Calculated properties

HSEsol run on NiCo2, (001)-oriented film, about 10 Å thick ({100} on the underlying cubic axes), with Fe for the outermost Co finished: net magnetic moment μ = 1.77 μB/atom
rVV10 run on CoMnSe2 (P-4m2), nanosheet, 1 layer (remark: doubtful) finished: net magnetic moment μ = 0.32 μB/atom
r2SCAN run on Co3PdNi2 (P4/mmm) finished: net magnetic moment μ = 1.24 μB/atom
BEEF-vdW run on CePdIn4 (Cmcm), (110) surface, 4.4 Å film finished: net magnetic moment μ = 0.21 μB/atom
PBEsol run on Na2UO3 (C2/m), (010) surface, 15.3 Å film finished: net magnetic moment μ = 0.33 μB/atom
HISS run on CoIr (P-3m1), (10-10) face, 9.2 Å film finished: net magnetic moment μ = 1.30 μB/atom
PBEsol run on EuRbS2 (R-3m), (11-20) face, 6.2 Å film finished: net magnetic moment μ = 1.50 μB/atom
TASK run on MnFeAu4Pd3 (Cm) finished: net magnetic moment μ = 0.93 μB/atom
LDA run on CoO2 (R-3m), nanosheet, 4 layers finished: net magnetic moment μ = 0.26 μB/atom
r2SCAN run on NiFeCaSi2 (I-4m2), (100) face, 11.6 Å film (remark: doubtful) finished: net magnetic moment μ = 0.20 μB/atom
PBEsol run on Fe2NiGa (F-43m), (110) surface, 6.0 Å film finished: net magnetic moment μ = 1.28 μB/atom
r2SCAN run on Rh3Ru, (100)-oriented film, about 8 Å thick, with Co for the outermost Ru finished: net magnetic moment μ = 0.47 μB/atom
HSE06 run on Ba2SrFeSn2O9 (P3m1) finished: net magnetic moment μ = 0.27 μB/atom
PBEsol run on perovskite CrInO3, (001) face, 7.7 Å film (remark: not the ground state; doubtful: the k-mesh, or the interpolation on it, may be too coarse) finished: net magnetic moment μ = 0.59 μB/atom
r2SCAN run on Al4AgCu3Co2 (Amm2) finished: net magnetic moment μ = 0.36 μB/atom
mBEEF run on NiYbC2 (Amm2) (remark: 4f moments left out) finished: net magnetic moment μ = 0.00 μB/atom
rVV10 run on VTiHfSe6 (Cm), nanosheet, 2 layers finished: net magnetic moment μ = 0.13 μB/atom
LDA run on Mn2Rb3Br7 (I4/mmm) (remark: not the ground state) finished: net magnetic moment μ = 0.83 μB/atom
LDA run on PtCo2 (I4/mmm), (110) face, 9.3 Å film finished: net magnetic moment μ = 1.27 μB/atom
r2SCAN+D3(BJ) run on PtIrSnO6 (Cm) finished: net magnetic moment μ = 0.11 μB/atom
HSE06 run on CrSbS3 (Pnma), (001) face, 12.5 Å film finished: net magnetic moment μ = 0.60 μB/atom
PBEsol run on Fe6Co (I4/mmm), (110) surface, 4.0 Å film finished: net magnetic moment μ = 2.46 μB/atom
PBEsol run on Fe3W2P (P6_3/mmc), (10-10) face, 4.1 Å film finished: net magnetic moment μ = 0.72 μB/atom
N12 run on Fe4Zn3 (I4/mmm), (101) surface, 8.6 Å film finished: net magnetic moment μ = 1.23 μB/atom
HSE06 run on InPt2Gd, (10-10)-oriented film, about 8 Å thick, with Y for the outermost Gd finished: net magnetic moment μ = 0.90 μB/atom
TASK run on OsCs2Cl6 (Fm-3m) finished: net magnetic moment μ = 0.22 μB/atom
PBEsol run on Al5Co4Ir (P4/mmm), (101) face, 11.2 Å film finished: net magnetic moment μ = 0.17 μB/atom
r2SCAN run on SrLaNiO4 (I4mm), (100) surface, 3.8 Å film finished: net magnetic moment μ = 0.14 μB/atom
PBEsol run on CuNi3Co3 (P6_3/m), (0001) face, 10.0 Å film finished: net magnetic moment μ = 0.99 μB/atom
HSE06 run on Al4Co3 (R3m) finished: net magnetic moment μ = 0.69 μB/atom
r2SCAN run on CuPt5Co4 (Cm) finished: net magnetic moment μ = 0.97 μB/atom
SOGGA run on CrNdO4 (I4_1/amd) finished: net magnetic moment μ = 0.67 μB/atom